With DFT-r2SCAN, we obtain for Pd8CuAuIn6 (space group I4/mmm) a D_calc of 11.10 g/cm³, a mean distance to the closest neighbouring atom of 2.784 Å, a cell length a of 4.631 Å, a unit-cell edge length c of 25.13 Å, an average distance between Cu and its 14 nearest neighbours of 2.936 Å and an average distance between Au and its 14 nearest neighbours of 2.941 Å.
With DFT-HSE06, we obtain for Sr4PSbCl2 (space group P2/m) a D_calc of 3.630 g/cm³, a mean distance to the closest neighbouring atom of 3.112 Å, a cell length a of 7.672 Å, a lattice parameter b of 4.578 Å, a unit-cell edge length c of 7.994 Å and a β angle of the conventional unit cell of 110.7 deg.
With DFT-r2SCAN, we obtain for Mn2VB4 (space group P1) a D_calc of 5.826 g/cm³, a mean distance to the closest neighbouring atom of 1.938 Å, a cell length a of 4.238 Å, a lattice parameter b of 4.239 Å, a unit-cell edge length c of 6.810 Å and an average distance between Mn and its 7 nearest neighbours of 2.222 Å.
Calculations on Mg4Hf2Zr2Cu3AgIn4 (space group Cmm2) with DFT-r2SCAN yield a D_calc of 7.547 g/cm³, a mean distance to the closest neighbouring atom of 2.882 Å, a cell length a of 9.543 Å, a lattice parameter b of 9.549 Å, a unit-cell edge length c of 6.734 Å and an average distance between Hf and its 14 nearest neighbours of 3.098 Å.
Calculations on CdCu₂SiSe₄ (space group Aem2) with DFT-r2SCAN yield a D_calc of 5.309 g/cm³, a mean distance to the closest neighbouring atom of 2.363 Å, a cell length a of 7.964 Å, a lattice parameter b of 8.068 Å, a unit-cell edge length c of 11.36 Å and an average distance between Se and its 4 nearest neighbours of 2.463 Å.
With DFT-r2SCAN, we obtain for SnBe₂SiSb₂As₂ (space group P1) a D_calc of 4.957 g/cm³, a mean distance to the closest neighbouring atom of 2.375 Å, a cell length a of 5.719 Å, a lattice parameter b of 5.723 Å, a unit-cell edge length c of 6.979 Å and an average distance between As and its 4 nearest neighbours of 2.396 Å.
With DFT-r2SCAN, we obtain for the Au-Cu-Ga compound Au₄Cu₃Ga (space group Fmmm) a D_calc of 14.53 g/cm³, a mean distance to the closest neighbouring atom of 2.683 Å and an average distance between Ga and its 12 nearest neighbours of 2.808 Å.
With DFT-r2SCAN, we obtain for RuSrBa₂Sb₂O₆ (space group P3̄m1) a D_calc of 6.766 g/cm³, a mean distance to the closest neighbouring atom of 2.227 Å, a cell length a of 5.753 Å, a unit-cell edge length c of 6.874 Å, an average distance between Ba and its 6 nearest neighbours of 2.856 Å and an average distance between Sr and its 6 nearest neighbours of 2.685 Å.
Calculations on K₃ScH₆ (potassium scandium hydride) (space group C2/m) with DFT-HSE06 yield a D_calc of 1.536 g/cm³, a mean distance to the closest neighbouring atom of 2.202 Å, a cell length a of 10.92 Å, a lattice parameter b of 6.314 Å, a unit-cell edge length c of 6.389 Å and a β angle of the conventional unit cell of 124.3 deg.
Calculations on Sn₂PbCaTe₂S₂ (space group Imma) with DFT-r2SCAN yield a D_calc of 5.648 g/cm³, a mean distance to the closest neighbouring atom of 3.068 Å, a cell length a of 8.741 Å, a lattice parameter b of 8.753 Å, a unit-cell edge length c of 12.36 Å and an average distance between Te and its 6 nearest neighbours of 3.092 Å.
Calculations on In8Ga4Sb5P7 (space group C2) with DFT-r2SCAN yield a D_calc of 5.118 g/cm³, a mean distance to the closest neighbouring atom of 2.548 Å, a cell length a of 8.478 Å, a lattice parameter b of 36.27 Å, a unit-cell edge length c of 6.016 Å and a β angle of the conventional unit cell of 134.8 deg.
With DFT-r2SCAN, we obtain for Nb₆AlGaC₂ (niobium aluminum gallium carbide) (space group Amm2) a D_calc of 7.539 g/cm³, a mean distance to the closest neighbouring atom of 2.289 Å, a cell length a of 8.467 Å, a lattice parameter b of 3.264 Å, a unit-cell edge length c of 10.81 Å and an average distance between Ga and its 8 nearest neighbours of 2.719 Å.
With DFT-r2SCAN, we obtain for cadmium pyroarsenate (space group P1̄) a D_calc of 5.295 g/cm³, a mean distance to the closest neighbouring atom of 1.790 Å, a cell length a of 4.893 Å, a lattice parameter b of 5.734 Å, a unit-cell edge length c of 11.45 Å and an average distance between Cd and its 5 nearest neighbours of 2.288 Å.
With DFT-r2SCAN, we obtain for YSc2InN (space group P4/mmm) a D_calc of 5.286 g/cm³, a mean distance to the closest neighbouring atom of 2.466 Å, an average distance between Sc and its 2 nearest neighbours of 2.256 Å and an average distance between Y and its 2 nearest neighbours of 2.374 Å.
With r²SCAN+D3(BJ), we obtain for Ca₂MnRe₃O₁₆ (calcium manganese rhenium oxide) (space group Cm) a D_calc of 4.635 g/cm³, a mean distance to the closest neighbouring atom of 1.745 Å, a cell length a of 14.76 Å, a lattice parameter b of 6.253 Å, a unit-cell edge length c of 10.08 Å and a β angle of the conventional unit cell of 133.0 deg.
With DFT-HSE06, we obtain for Ga₂Cs₄H₈ClF (space group I4/mmm) a D_calc of 3.150 g/cm³, a mean distance to the closest neighbouring atom of 2.139 Å, a cell length a of 9.094 Å, a unit-cell edge length c of 9.353 Å, an average distance between F and its 2 nearest neighbours of 2.081 Å and an average distance between Cl and its 2 nearest neighbours of 2.595 Å.
Calculations on CoSbP (space group P21/c) with DFT-HSE06 yield a D_calc of 7.404 g/cm³, a mean distance to the closest neighbouring atom of 2.306 Å, a cell length a of 5.973 Å, a lattice parameter b of 5.911 Å, a unit-cell edge length c of 5.979 Å and a β angle of the conventional unit cell of 115.9 deg.
Calculations on Cu₄Sr₄SbAs₃ (space group I4mm) with DFT-r2SCAN yield a D_calc of 5.737 g/cm³, a mean distance to the closest neighbouring atom of 2.776 Å, a cell length a of 6.245 Å, a unit-cell edge length c of 14.12 Å, an average distance between As and its 4 nearest neighbours of 2.607 Å and an average distance between Sb and its 4 nearest neighbours of 2.807 Å.
With DFT-PBEsol, we obtain for Cu4ZnCoPb2Se8 (space group Amm2) a D_calc of 6.473 g/cm³, a mean distance to the closest neighbouring atom of 2.398 Å, a cell length a of 8.145 Å, a lattice parameter b of 8.162 Å, a unit-cell edge length c of 11.00 Å and an average distance between Co and its 4 nearest neighbours of 2.268 Å.
Calculations on the Cu-Ni-In compound Cu₂NiIn (space group Cmcm) with DFT-r2SCAN yield a D_calc of 9.332 g/cm³, a mean distance to the closest neighbouring atom of 2.551 Å, a cell length a of 5.279 Å, a lattice parameter b of 9.421 Å, a unit-cell edge length c of 4.302 Å and an average distance between Cu and its 12 nearest neighbours of 2.659 Å.
With DFT-r2SCAN, we obtain for Zr₅Ta₃C₄ (zirconium tantalum carbide) (space group Cm) a D_calc of 9.124 g/cm³, a mean distance to the closest neighbouring atom of 2.196 Å, a cell length a of 11.24 Å, a lattice parameter b of 6.525 Å, a unit-cell edge length c of 5.451 Å and a β angle of the conventional unit cell of 107.6 deg.
With DFT-r2SCAN, we obtain for the V-Pd-Au compound V₂PdAu₅ (space group I4/mmm) a D_calc of 14.83 g/cm³, a mean distance to the closest neighbouring atom of 2.843 Å, a cell length a of 5.854 Å, a unit-cell edge length c of 7.795 Å, an average distance between Pd and its 12 nearest neighbours of 2.871 Å and an average distance between Au and its 12 nearest neighbours of 2.871 Å.
Calculations on the Ta-Ti-Mo compound Ta₃TiMo₅ (space group Cm) with DFT-r2SCAN yield a D_calc of 12.03 g/cm³, a mean distance to the closest neighbouring atom of 2.710 Å, a cell length a of 9.609 Å, a lattice parameter b of 4.554 Å, a unit-cell edge length c of 8.275 Å and a β angle of the conventional unit cell of 125.3 deg.
Calculations on ordered Sr₀.₂₅Ca₀.₇₅Ag (space group P4/mmm) with DFT-r2SCAN yield a D_calc of 5.057 g/cm³, a mean distance to the closest neighbouring atom of 3.210 Å, a cell length a of 5.310 Å, a unit-cell edge length c of 7.445 Å and an average distance between Ag and its 14 nearest neighbours of 3.458 Å.